Calculated properties

the reaction CHCHCHCH(CH)O* → CHCHCHCH(C)O* + H* on Mo(111) was studied in RPBE//rev-vdW-DF2, where its intrinsic activation energy of the surface step, from the adsorbed reactant equals 0.23 eV. Within RPBE//rev-vdW-DF2, CH3CH2CH2CH(ads) → CH3CH2CH2C(ads) + H(ads) on the Ir(111) surface (remark: the saddle is mainly another motion than the bond's breaking) is found to have an intrinsic activation energy of the surface step, from the adsorbed reactant of 0.06 eV. Within RPBE//rev-vdW-DF2, the reaction Cu(iPr-amd)* → Cu(CH3CH(CH2)NC(CH3)NCH(CH3)CH3)* + H* on Al-terminated θ-CuAl2(001) precovered with 21.9 Cu per nm² (1.83 nm² cell, iPr-amd: N,N'-diisopropylacetamidinate) (remark: the surface itself rearranges; the layer rearranges into a lower form than its reference; counts from the reactant's rearranged layer; the top may be too high, as its layer is in a higher form than the reactant's; the layer is metastable) is found to have an intrinsic activation energy of the surface step, from the adsorbed reactant of 1.70 eV. the reaction CN* → C* + N* on Mo/Si-terminated tetragonal MoSi2(110) was studied in rev-vdW-DF2 (remark: this method missed its lab check), where its intrinsic activation energy of the surface step, from the adsorbed reactant equals 1.42 eV.